{"formula": "Si–H bond breaking in the native-oxide-on-silicon model Si(OSiH3)(SiH3)2–H by the HF2⁻ anion and NH4⁺ cation in aqueous solution", "case": "with 3 extra water molecules treated explicitly, 1 mol L⁻¹ preassembled etchant, via an associative pathway", "xc": "LC-ωPBE-D3(BJ)/SMD//B3LYP-D4", "remark": "this method missed its lab check; the change with temperature is unreliable", "log10(k_Eyring/s⁻¹) per bond at 80 °C with 1 mol/L pre-associated etchant": 1.3}
{"formula": "breaking of the Hf-O bond in a cluster model of HfO2, Hf(OH)3-OHf(OH)3, on reaction with HF2⁻ in the aqueous phase", "case": "no further explicit waters, etchant at 1 mol/L, a path on which the metal first binds the new group", "xc": "r²SCAN-D4/SMD//B3LYP-D4", "remark": "this method missed its lab check; a lower path may exist; the metal has fewer neighbors than in many solids, so may react far more easily than its film; the metal may hold too few waters; with so few waters the barrier may be far off; ωB97M-V's barriers on metals are below measured ones; forms with a further bridge, which can be much lower, were left out", "log10 of the Eyring rate constant per bond (s⁻¹) at 25 °C and 1 M etchant": 3.0}
{"formula": "scission by aqueous OH⁻ of the Zr–N bond in a ZrF3-NHZr(OH)3 cluster modeling the oxidized surface of zirconium nitride", "case": "microsolvated by 3 additional H2O, c(etchant) = 1 mol/L, bond hydrolysis", "xc": "PBE0-D3(BJ)/SMD//B3LYP-D4", "remark": "this method missed its lab check; the change with temperature is unreliable; the metal has fewer neighbors than in many solids, so may react far more easily than its film; the metal may hold too few waters; ωB97M-V's barriers on metals are below measured ones; forms with a further bridge, which can be much lower, were left out", "log10 of the Eyring rate constant per bond (s⁻¹) at 80 °C and 1 M etchant": 2.6}
{"formula": "Sc–O bond cleavage by H3PO4 in the scandium silicate cluster model Sc(OH)2(H2O)-OSi(OH)3 in aqueous solution", "case": "3 additional explicit water molecules, 1 M etchant, pathway in which the metal first binds the incoming group", "xc": "r²SCAN-D4/SMD//B3LYP-D4", "remark": "this method missed its lab check; the change with temperature is unreliable; the metal has fewer neighbors than in many solids, so may react far more easily than its film; the metal may hold too few waters; ωB97M-V's barriers on metals are below measured ones; forms with a further bridge, which can be much lower, were left out", "log10 of the Eyring rate constant per bond (s⁻¹) at 80 °C and 1 M etchant": 5.9, "log10 of the Eyring rate constant per bond (s⁻¹) at 160 °C and 1 M etchant": 7.1}
{"formula": "the aqueous cleavage of the Sc-N bond of ScCl2(H2O)-NHSc(OH)2(H2O) (a cluster model of ScN) by HCl", "case": "3 further explicit waters, etchant at 1 mol/L, its parts already together, a path on which the metal first binds the new group", "xc": "r²SCAN-D4/SMD//B3LYP-D4", "remark": "this method missed its lab check; the change with temperature is unreliable; the metal has fewer neighbors than in many solids, so may react far more easily than its film; the metal may hold too few waters; ωB97M-V's barriers on metals are below measured ones; forms with a further bridge, which can be much lower, were left out", "log10(k_Eyring/s⁻¹) per bond at 80 °C with 1 mol/L pre-associated etchant": 4.8}
{"formula": "oxidative attack of H2O2 on the Cd–Te bond of the Cd(OH)(H2O)2–TeH cluster model of CdTe in water", "case": "3 extra explicit H2O, [etchant] = 1 M, multistep oxidation pathway", "xc": "PBE0-D3(BJ)/SMD//B3LYP-D4", "remark": "this method missed its lab check; the change with temperature is unreliable; B3LYP-D4 and ωB97M-V disagree, so the saddle may be misplaced; the metal has fewer neighbors than in many solids, so may react far more easily than its film; the metal may hold too few waters; ωB97M-V's barriers on metals are below measured ones", "log10 of the Eyring rate constant per bond (s⁻¹) at 80 °C and 1 M etchant": 0.7}
{"formula": "the aqueous cleavage of the Si-H bond of SiF3-H by HF with H3O⁺", "case": "3 further explicit waters, etchant at 1 mol/L, its parts already together, associative path", "xc": "ωB97M-V/C-PCM//B3LYP-D4", "remark": "this method missed its lab check; the change with temperature is unreliable", "log10(k_Eyring/s⁻¹) per bond at 80 °C with 1 mol/L pre-associated etchant": -2.5}
{"formula": "the aqueous oxidation of the Ge-Si bond of GeH3-SiH3 (a cluster model of SiGe) by ClO⁻", "case": "3 further explicit waters, etchant at 1 mol/L, one-step oxidation", "xc": "DLPNO-CCSD(T)/CBS//B3LYP-D4 plus ωB97M-V/SMD solvation", "remark": "this method missed its lab check; the change with temperature is unreliable; only the oxidant's O transfer was searched, and its Cl transfer may be much faster; ωB97M-V's barriers for Ge and SiGe are far above those from measured etch rates", "log10 of the Eyring rate constant per bond (s⁻¹) at 80 °C and 1 M etchant": 2.6}